DFT results

crystal  symmetry  theory  plasma frequency ω_p [eV]  Fermi-surface rms average of v_F [×10⁵ m/s]  resistivity–mean free path product (ρλ) [×10⁻¹⁶ Ω m²]  lowest plasma frequency ω_p [eV]  largest principal plasma frequency [eV]  product of resistivity and electron mean free path along the most favourable axis [×10⁻¹⁶ Ω m²]
ytterbium americium oxide (YbAmO₄)  R3̄m, rhombohedral  r²SCAN  1.70  2.25  40.0  0.44  2.06  27.3
strontium palladium silicide (SrPd₃Si)  P4/nmm, tetragonal  r²SCAN  3.53  5.33  22.5  3.22  4.08  17.5
U₂SbN₂  I4/mmm, tetragonal  r²SCAN  1.39  1.78  49.2  1.13  1.50  43.4
Mg₂NiZn₂ intermetallic  C2/c, monoclinic  r²SCAN  5.12  6.66  13.7  4.69  5.33  12.7
Y₆Ag₅ intermetallic  Immm, orthorhombic  r²SCAN  3.14  3.70  19.6  2.33  3.66  14.9
strontium palladium gallium germanide (Sr₂Pd₄GaGe₃)  P4̄m2, tetragonal  r²SCAN  4.80  5.89  13.0  3.57  5.31  10.3
HfNiPd  I4mm  r²SCAN  4.75  4.41  10.5  3.55  5.24  8.84
Sc₆Rh₂Au intermetallic  Immm, orthorhombic  r²SCAN  1.48  1.41  35.6  1.18  1.61  30.3